First-principles data

With rev-vdW-DF2, we obtain for *MoO(OH)Cl2 + *H → *MoOCl2 + *H2O on Mo(111) (remark: this method puts whole depositions too far uphill) a reaction energy (each species adsorbed separately) of 0.98 eV.
Calculations on CHCCHCCHCHO* → CHCCHCCHCO* + H* on Ru(0001) with rev-vdW-DF2 (remark: not checked against measurements) yield a reaction energy (each species adsorbed separately) of -0.46 eV.
With r²SCAN+rVV10//rev-vdW-DF2, we obtain for the reaction SiCl2SiCl3* → SiCl3* + SiCl2* on Si-terminated tetragonal MoSi2(112) (remark: not checked against measurements) a reaction energy (each species adsorbed separately) of -0.58 eV.
With HSE06-D3(BJ)//r²SCAN+rVV10, we obtain for the reaction O-SiMe2(NMe2)* + OH → O-SiMe(NMe2)(CH2)* + H2O (hydrogen abstraction by a radical; following O-H* + SiMe2(NMe2)2 → O-SiMe2(NMe2)* + HNMe2; the grafted Si is bonded to one O of the surface) on α-cristobalite SiO2(101) surface with a single-silanol density of 4.9 nm⁻² (1.63 nm² slab cell) (remark: not checked against measurements) a reaction energy (from the separated reactants to the separated products) of -0.70 eV, a reaction energy (from the separated reactants to the adsorbed products, before desorption) of -0.84 eV and a desorption energy of the gaseous product of 0.14 eV.
Calculations on the reaction IrO(EtCp)* → IrO* + (EtCp)* on Ir(111) with optB88-vdW//rev-vdW-DF2 (remark: this method puts whole depositions too far uphill) yield a reaction energy (each species adsorbed separately) of -0.57 eV.
Calculations on the etch step (*Si)SiCl3 + HCl(g) → *SiH + SiCl4(g) (HCl breaking the last Si-Si back bond; once the site has reacted with 2 HCl) on hydrogen-terminated silicon (110) with one Si-H bond per top-layer atom (periodic slab with a lateral area of 1.25 nm²) with RPBE//r²SCAN+rVV10 (remark: not checked against measurements; may include the relief of strain in an etched pit) yield a reaction energy (from the separated reactants to the separated products) of -4.16 eV.
Calculations on the reaction Si-C + HF → Si-F + H-C of one molecule with one Si-C bond in amorphous SiBCN with 8 at.% H (Si28B24N54C8H10 model) (at one 1.77 Å bond picked for a low product, with the attacked Si bonded to 2 N and 1 C, and the leaving C to 1 B and 2 Si at angles of 110° and 117° to the bond) with PBE0-D3(BJ) on r²SCAN+rVV10 geometries (remark: the same calculation in r2SCAN+rVV10 missed its lab check on reaction energies; the glass is a bond-switching model; other bonds change too; this glass's gap and easiest reactions may be those of defects; the molecule splits at another bond first; the attacked bond doesn't fully break) yield a reaction energy (from the free gas and the empty glass, negative if favourable) of -3.47 eV.
With HSE06-D3(BJ)//r²SCAN+rVV10, we obtain for the reaction N-H* + Ru(EtCp)2 → N-Ru(EtCp)* + EtCpH (Ru(EtCp)2 = bis(ethylcyclopentadienyl)ruthenium) at a full inhibitor layer of acetic acid (bound by AcOH + NH2* → C2H3O2* + NH3; 4.3 per nm²), less one molecule per cell, on amorphous Si3N4 with 4.3×10¹⁴ cm⁻² NH2 and 4.3×10¹⁴ cm⁻² NH (lateral cell area: 1.16 nm²) (remark: not checked against measurements; its edge-sharing tetrahedra may be unusually reactive; one patch of a glass that a learned potential made; the slab has a lower form) a reaction energy (from the separated reactants to the adsorbed products) of 1.51 eV.
With PBE0-D3(BJ) on r²SCAN+rVV10 geometries, we obtain for the reaction Si-O + H2O → Si-OH + H-O of one molecule with one Si-O bond in amorphous MgSiO3 (mean over 3 typical bonds) (remark: the same calculation in r2SCAN+rVV10 missed its lab check on reaction energies; a learned potential made the glass; the search is unsure in glasses with a metal; at some sites the attacked bond doesn't fully break) a reaction energy (from the free gas and the empty glass, negative if favourable) of 0.70 eV.